First-principles data

## AgBIF4 (space group C2/m)
DFT-HSE06 results
calculated band gap: 0.8 eV

## Zr5Si2Sb2 (space group Cmce)
DFT-r2SCAN results
reflectance (450 nm): 41 %
reflectance (550 nm): 44 %
reflectance (633 nm): 44 %
reflectance (650 nm): 45 %

## LuGd7O12 (space group I2_12_12_1)
DFT-r2SCAN results
field gradient Vzz (Lu): -10.3 ×10²¹ V/m²
field gradient's asymmetry (Lu): 0.03
quadrupole coupling size (Lu): 872 MHz
highest NQR line (Lu): 187 MHz

## Na3Ca2US6 (space group C2/m)
DFT-r2SCAN results
energy of formation: -1.9 eV/atom

## Y2Pt3AgAl4 (space group P-4m2)
DFT-r2SCAN results
interband ε2 (3 eV): 5.4
interband ε2 (5 eV): 7.7

## Cr4GaLiSe8 (space group F-43m)
DFT-r2SCAN results
bulk modulus: 66 GPa

## Hf2GaTe4 (space group C2/m)
r2SCAN+rVV10 results
permittivity at 633 nm (ε1): 3.3
permittivity at 633 nm (ε2): 10

## brackebuschite (Pb2MnV2O9H)
r2SCAN+U results
mean spins with what they induce (Mn): 4 μB

## Ir4NiCa2P3 (space group P-4m2)
DFT-r2SCAN results
energy of formation: -0.8 eV/atom

## Ni8AlP2 (space group Immm)
DFT-r2SCAN results
colour CIELAB (L*): 80
colour CIELAB (a*): 1
colour CIELAB (b*): 9
colour CIELAB (C*): 9

## Pa2Tl3LiSe6 (space group C2/m)
r2SCAN+rVV10 results
electrons per atom (filled shells, Se 4p): 4.5
band centre from the valence band top (filled shells, Se 4p): -2.99 eV

## PtIrRhHf (space group Pmmm)
DFT-r2SCAN results
reflectance (450 nm): 55 %
reflectance (550 nm): 43 %
reflectance (633 nm): 50 %
reflectance (650 nm): 51 %

## CoBaIO6 (space group P312)
DFT-r2SCAN results
electron mass (in the ab plane): 1.8 m_e
electron mass (along c): 7.2 m_e

## ZrCrTe4 (space group P2/m)
r2SCAN+rVV10 results
field gradient Vzz (Cr): 1.90 ×10²¹ V/m²
field gradient's asymmetry (Cr): 0.50
quadrupole coupling size (Cr): 6.90 MHz
highest NQR line (Cr): 3.59 MHz
field gradient Vzz (Zr): -3.71 ×10²¹ V/m²
field gradient's asymmetry (Zr): 0.36

## RhBiSb (space group P21/c)
DFT-r2SCAN results
interband ε2 (3 eV): 25
interband ε2 (5 eV): 8.5

## SrNi2Ge2 (space group I4/mmm)
DFT-r2SCAN results
nearest neighbours (Ni–Ge): 2.35 Å
nearest neighbours (Sr–Ge): 3.29 Å

## ZnNb3C2 (space group P6_3/mmc)
DFT-r2SCAN results
mean Bader basin volume (Nb): 13.1 Å³
mean Bader basin volume (Zn): 18.7 Å³
mean Bader basin volume (C): 11.4 Å³

## Hf3O (space group P6_322)
DFT-r2SCAN results
resistivity times mean free path along worst axis: 40.0 ×10⁻¹⁶ Ω m²

## AuPdCaSr (space group Amm2)
DFT-r2SCAN results
volume: 26 Å³/atom

## Sc3SiN2 (space group P6_3/mmc)
DFT-r2SCAN results
volume: 14 Å³/atom

## PtIn6Bi2 (space group P-62m)
DFT-HSE06 results
calculated band gap with spin-orbit coupling: 0.00 eV

## AlCdNaCl6 (space group P312)
r2SCAN + SOC results
valence spin splitting: 12 meV
valence spin splitting coefficient α: 0.06 eV Å
conduction spin splitting: 0.00 meV

## LuS2H (space group Cmc2_1)
r2SCAN + SOC results
r2SCAN gap with the coupling: 2.39 eV

## PbMgCa (space group Pnma)
DFT-r2SCAN results
mean Bader basin volume (Ca): 16.3 Å³
mean Bader basin volume (Mg): 9.2 Å³
mean Bader basin volume (Pb): 57.8 Å³